Simulation summary

Crystal & Space group & Theory & Elastic stiffness coefficient c44 [GPa] & Polycrystalline Poisson's ratio ν (Hill average) & Longitudinal wave speed cL in a polycrystal [km s⁻¹] & S-wave velocity of the polycrystalline material [km s⁻¹] & ΘD (elastic) [K] \\
\hline
ordered Cd0.6Zn0.4S0.4Se0.6 & R3m, No. 160 & PET-MAD-S 1.6 (machine-learned potential) & 17.63 & 0.340 & 4.023 & 1.980 & 226.6 \\